First-principles data

## KBa2CeF8 in I-4m2
r²SCAN+U results
energy above the convex hull: 15 meV atom⁻¹
theoretical density: 4.57 g cm⁻³

## C14H14O5 in P-1
r²SCAN+rVV10 results
formation energy per atom: -0.31 eV per atom

## Ba<sub>2</sub>CaMg in P4mm, #99
r2SCAN results
ω<sub>p</sub>: 2.29 eV
RMS Fermi velocity: 3.69 ×10⁵ m/s
ρ<sub>0</sub> × λ: 37.9 ×10⁻¹⁶ Ω m²
minimum unscreened plasma frequency: 1.33 eV
plasma frequency along the direction where it is highest: 2.64 eV
electrical resistivity times electron mean free path (ρ·λ) for transport along the best axis: 30.2 ×10⁻¹⁶ Ω m²

## C2H9N4O4P in Cc
r²SCAN+rVV10 results
number of electrons in occupied 2p states per O atom: 5.0
band center ε_2p − E<sub>VBM</sub> of occupied O states: -2.53 eV
number of electrons in occupied 2p states per N atom: 4.1
band center ε_2p − E<sub>VBM</sub> of occupied N states: -4.92 eV

## Fe<sub>2</sub>Ni<sub>2</sub>Cu in C2/m, #12
r2SCAN results
magnetic polarization J: 1.48 T
spin polarization P at the Fermi energy: -53 %

## KBaRhO<sub>3</sub> in C2/m, #12
r2SCAN results
m<sub>e</sub>*[010]: 6.9 m₀
electron effective mass m<sub>e</sub>* at 7° from the (001) normal: 21 m₀

## Fr<sub>2</sub>U<sub>2</sub>S<sub>5</sub> in Cmce, #64
r²SCAN+rVV10 results
density-of-states mass of conduction electrons: 5.8 m₀
effective density of states in the conduction band at 300 K: 3.5e+20 per cm³
splitting between the lowest CB and the next like-spin CB: 0.00 eV
m<sub>h</sub>: 11 m₀
hole DOS mass m<sub>dh</sub>: 6.4 m₀
N<sub>v</sub> at 300 K: 4.1e+20 per cm³

## GaNb<sub>4</sub>Te<sub>4</sub>Se<sub>4</sub> in F-43m, #216
r²SCAN+rVV10 results
Bader partial charge averaged over Ga sites: 0.68 e
Bader partial charge averaged over Nb sites: 1.31 e
Bader partial charge averaged over Te sites: -0.66 e
Bader partial charge averaged over Se sites: -0.83 e